Simulation summary

Task: estimate the r2SCAN meta-GGA result for an O atom (bonded to 2 Ga and 1 Zn; 3.45 Å from the defect) at interstitial H (charge -1; as H on metal; nearest metals In at 1.7 Å, Ga at 2.8 Å, Ga at 3.5 Å and Zn at 3.7 Å) in InGaZnO4 in a low-density amorphous state at 4.75 g/cm³ (remark: such values missed their lab check; a learned potential made the glass; usually not the lowest form at this charge).
Answer: C_Q(¹⁷O) 4.82 MHz and electric field gradient asymmetry parameter 0.66